Computed values

Crystal	System	Functional	Remark	Quadrupole coupling C_Q of ¹⁷O [MHz]
amorphous InGaZnO4 (a-InGaZnO4)	O atom (bonded to 1 In, 1 Ga and 2 Zn at 1.91 to 2.35 Å), pristine, quenched model 7	HSE06 on r2SCAN geometries	such values missed their lab check; a learned potential made the glass	-1.25